DFT results

Q: What does HSE06 on r2SCAN+rVV10 geometries give for the antipolar Pbca phase of ZrO2 with 6.25% Ge substitution on the cation sublattice (in-plane cell vectors of the polar phase's (111) plane scaled by +1% biaxial strain, own orientation of lowest energy, one special quasi-random Zr30Ge2O64 cell) (remark: not checked against measurements)?
A: The theoretical band gap (counting any defect levels) is 4.85 eV.

Q: What does HSE06 on r2SCAN+rVV10 geometries give for polar o-HfO2 co-doped with cation-site Gd (3.12%) and anion-site F (1.56%) (zero stress, single Hf31GdO63F SQS, lowest-energy unconstrained switching path found, 32 f.u. reversed) (remark: 4f levels left out)?
A: The theoretical band gap (at the transition state) is 6.15 eV.

Q: What does HSE06 on r2SCAN+rVV10 geometries give for Hf0.5Zr0.5O2 (polar orthorhombic Pca2₁) doped with Bi on 18.8% of the cation sublattice and charge-balanced by vacancies on 4.69% of O sites (relaxed lattice parameters and positions (zero stress), one Hf13Zr13Bi6O61 SQS, no configurational averaging) (remark: not checked against measurements)?
A: The theoretical band gap (counting any defect levels) is 3.90 eV.

Task: estimate the r2SCAN+rVV10 result for an (100)-oriented 180° domain boundary in polar orthorhombic HfO2, space group Pca2_1 (under a biaxial strain of -1% in the two directions perpendicular to the polar axis, with the tetragonal pattern kept and the polar layers in register) (remark: not checked against measurements).
Answer: theoretical band gap (of a single domain, on the supercell's k-mesh) 4.99 eV, theoretical band gap (with the walls, on the supercell's k-mesh) 4.80 eV, valence band edge relative to a single domain's 0.08 eV and conduction band edge relative to a single domain's -0.11 eV

Q: What does DFT-r2SCAN give for wurtzite GaN containing 25 at.% gadolinium relative to total cations (relaxed lattice parameters and positions (zero stress), one Ga36Gd12N48 SQS, no configurational averaging) (remark: the same calculation in HSE06 missed its lab check; 4f levels left out)?
A: The theoretical band gap (counting any defect levels) is 2.12 eV.

Q: What does r2SCAN+rVV10 give for a bilayer of α-In2Se3 (fourfold side down) on α-In2Se3 (fourfold side up) in AcBbA BcCaB stacking (at -4% biaxial strain, sites lettered from the bottom, anions in capitals) (remark: not checked against measurements; a layer's own planes slip at some shifts, so it may keep its form only by symmetry)?
A: The theoretical band gap is 0.91 eV.

Task: estimate the HSE06 on r2SCAN+rVV10 geometries result for wurtzite ZnO with Cd on 33.3% of the cation sites (stress-free, one quasi-random Zn32Cd16O48 cell, lowest unconstrained path found for polarization reversal in 48 formula units).
Answer: theoretical band gap (at the transition state) 1.89 eV

Q: What does DFT-HSE06 give for wurtzite AlN containing 41.7 at.% chromium relative to total cations (relaxed lattice parameters and positions (zero stress), one Al28Cr20N48 SQS, no configurational averaging) (remark: this method missed its lab check; an electronic state is unsure)?
A: The theoretical band gap (counting any defect levels) is 0.98 eV.

Q: What does DFT-PBEsol give for sphalerite-type Al0.75Sc0.25N with Hf occupying 6.25% of the cation sublattice and compensating vacancies occupying 2.08% of it (relaxed lattice parameters and positions (zero stress), one Al32Sc12Hf3N48 SQS, no configurational averaging) (remark: the same calculation in HSE06 missed its lab check)?
A: The theoretical band gap (counting any defect levels) is 1.66 eV.

Q: What does HSE06 on r2SCAN+rVV10 geometries give for the anatase phase of TiO2 (C2/c film in (112) orientation, strained -1% along both in-plane directions) (remark: not checked against measurements)?
A: The theoretical band gap is 3.67 eV.

Q: What does DFT-HSE06 give for wurtzite GaN with Zn on 12.5% of the cation sites and Hf on 12.5% of the cation sites (stress-free, one quasi-random Ga36Zn6Hf6N48 cell) (remark: this method missed its lab check)?
A: The theoretical band gap (counting any defect levels) is 2.54 eV.

Q: What does DFT-HSE06 give for tetragonal (P42/nmc) Hf0.5Zr0.5O2 with Sb on 6.25% of the cation sites and compensating vacancies on 1.56% of the O sites (stress-free, one quasi-random Hf15Zr15Sb2O63 cell) (remark: not checked against measurements; the tetragonal cell is distorted, and is tetragonal only on average)?
A: The theoretical band gap (counting any defect levels) is 4.19 eV.

Task: estimate the DFT-HSE06 result for ZrO2 (polar orthorhombic Pca2₁) doped with Sb on 18.8% of the cation sublattice and charge-balanced by vacancies on 4.69% of O sites (relaxed lattice parameters and positions (zero stress), one Zr26Sb6O61 SQS, no configurational averaging) (remark: not checked against measurements).
Answer: theoretical band gap (counting any defect levels) 3.47 eV

Task: estimate the DFT (LDA) result for ZrO2 in the tetragonal P42/nmc phase with 3.12% germanium substitution on the cation sublattice (relaxed lattice parameters and positions (zero stress), one Zr31GeO64 SQS, no configurational averaging) (remark: not checked against measurements).
Answer: theoretical band gap (counting any defect levels) 4.03 eV

Q: What does HSE06 on r2SCAN+rVV10 geometries give for polar orthorhombic HfO2 with Ti substituting for 6.25% of the cations (in-plane cell vectors of the polar phase's (001) plane scaled by -3% biaxial strain, own orientation of lowest energy, one special quasi-random Hf30Ti2O64 cell) (remark: not checked against measurements)?
A: The theoretical band gap (counting any defect levels) is 4.69 eV.

Q: What does r2SCAN+rVV10 give for a 5-layer stack of WS2 in AbA BcB CbC BaB AbA stacking (atomic planes listed from the bottom, A/B/C for anions and a/b/c for cations) (remark: not checked against measurements)?
A: The theoretical band gap is 1.24 eV.

Q: What does DFT-HSE06 give for polar orthorhombic (Pca21) Hf0.5Zr0.5O2 with La on 12.5% of the cation sites and W on 6.25% of the cation sites (relaxed lattice parameters and positions (zero stress), one Hf13Zr13La4W2O64 SQS, no configurational averaging) (remark: not checked against measurements)?
A: The theoretical band gap (counting any defect levels) is 4.07 eV.

Task: estimate the DD-PBE0 on r2SCAN+rVV10 geometries result for (Be, Ta) co-doped anatase TiO2 (1 Be_Ti + 2 Ta_Ti in 8 f.u.) (lowest-energy configuration found, zero stress, space group P1) (remark: not checked against measurements).
Answer: theoretical band gap 3.82 eV

Q: What does HSE06 on r2SCAN+rVV10 geometries give for rs-AlN with 4.17 cation% Zn and 4.17 cation% Si (relaxed lattice parameters and positions (zero stress), one Al44Zn2Si2N48 SQS, no configurational averaging) (remark: this method missed its lab check)?
A: The theoretical band gap (counting any defect levels) is 5.17 eV.

Q: What does r2SCAN+rVV10 give for the antipolar Pbca phase of Hf0.5Zr0.5O2 with 6.25% Ge substitution on the cation sublattice (in-plane cell vectors of the polar phase's (111) plane scaled by -3% biaxial strain, own orientation of lowest energy, one special quasi-random Hf15Zr15Ge2O64 cell) (remark: not checked against measurements)?
A: The theoretical band gap (counting any defect levels) is 4.12 eV.

Task: estimate the DFT-PBEsol result for the antipolar Pbca phase of HfO2 with 6.25% Si substitution on the cation sublattice (in-plane cell vectors of the polar phase's (111) plane scaled by +2% biaxial strain, own orientation of lowest energy, one special quasi-random Hf30Si2O64 cell) (remark: not checked against measurements).
Answer: theoretical band gap (counting any defect levels) 3.80 eV

Q: What does HSE06 on r2SCAN+rVV10 geometries give for rock salt AlN with Ca on 4.17% of the cation sites and V on 2.08% of the cation sites (stress-free, one quasi-random Al45Ca2VN48 cell) (remark: this method missed its lab check)?
A: The theoretical band gap (counting any defect levels) is 1.59 eV.

Task: estimate the HSE06 on r2SCAN+rVV10 geometries result for wurtzite Al0.75Sc0.25N containing 16.7 at.% yttrium relative to total cations (zero stress, single Al28Sc12Y8N48 SQS, lowest-energy unconstrained switching path found, 48 f.u. reversed).
Answer: theoretical band gap (at the transition state) 3.81 eV

Q: What does DD-PBE0 on r2SCAN+rVV10 geometries give for rutile TiO2 ((110) film clamped to the lattice of RhO2, space group Cmm2) (remark: not checked against measurements)?
A: The theoretical band gap is 3.15 eV.

Q: What does DFT-PBEsol give for Zr-substituted perovskite SrTiO3 (1 Zr on Ti sites per 4 formula units) ((001)-oriented film under -1% biaxial strain, space group P1) (remark: not checked against measurements; for one orientation of the dopants; its symmetry isn't settled)?
A: The theoretical band gap is 2.16 eV.

Q: What does DFT-r2SCAN give for polar orthorhombic (Pca21) ZrO2 with Ba on 3.12% of the cation sites and compensating vacancies on 1.56% of the O sites (clamped to the polar phase's (111) plane at -1% biaxial strain, in its own lowest orientation, one quasi-random Zr31BaO63 cell) (remark: not checked against measurements)?
A: The theoretical band gap (counting any defect levels) is 4.22 eV.

Q: What does HSE06 on r2SCAN+rVV10 geometries give for CaTiO3 in the perovskite structure with 2 La and 2 Sc substituting for Ca and Ti, respectively, per 8 f.u. (one special quasirandom structure, stress-free, space group P1) (remark: not checked against measurements)?
A: The theoretical band gap is 3.74 eV.

Task: estimate the DFT-HSE06 result for wurtzite AlN containing 33.3 at.% gadolinium relative to total cations (relaxed lattice parameters and positions (zero stress), one Al32Gd16N48 SQS, no configurational averaging) (remark: this method missed its lab check; 4f levels left out).
Answer: theoretical band gap (counting any defect levels) 3.69 eV

Q: What does HSE06 on r2SCAN+rVV10 geometries give for ZrO2 (polar orthorhombic Pca2₁) doped with Sc on 6.25% of the cation sublattice and charge-balanced by vacancies on 1.56% of O sites (uniform switching through the tetragonal structure, (111) film, ε_biax = -1%, one quasirandom Zr30Sc2O63 cell)?
A: The theoretical band gap (at the transition state) is 5.30 eV.

Q: What does optB86b-vdW give for a 5-layer stack of BN in Ab Bc Cb Bc Cb stacking (sites lettered from the bottom, anions in capitals) (remark: not checked against measurements)?
A: The theoretical band gap is 4.09 eV.

Q: What does HSE06 on r2SCAN+rVV10 geometries give for polar o-phase ZrO2 with Ge replacing 12.5% of the cations plane by plane, in adjacent cation planes normal to its a axis (stress-free conditions, Zr28Ge4O64 computational cell, 32 formula units reversing polarization by the lowest-barrier unconstrained path located)?
A: The theoretical band gap (at the transition state) is 5.31 eV.

Q: What does DFT (LDA) give for ZrO2 (polar orthorhombic Pca2₁) doped with Y on 6.25% of the cation sublattice and charge-balanced by vacancies on 1.56% of O sites ((001) film, biaxial strain ε = 0%, one quasi-random cation arrangement in a Zr30Y2O63 cell) (remark: not checked against measurements)?
A: The theoretical band gap (counting any defect levels) is 3.32 eV.